{"formula": "Ge(100)(2×1) with 0.5 ML SH and 0.5 ML H paired on each dimer, with SH confined to one side of the row", "case": "surface S atom (bonded to Ge, and to Mo of the adsorbate; 0.1 Å above the adsorbate-free surface's top heavy atom) beside the adsorbed product of the step S-H* + MoO2Cl2 → S-MoO2Cl* + HCl, surface concentration Γ = 0.78 nm⁻²", "xc": "r²SCAN+rVV10", "remark": "the product may have lower forms", "d(S–Ge) [Å]": 2.30, "sulfur–molybdenum bond distance to the adsorbate [Å]": 2.26}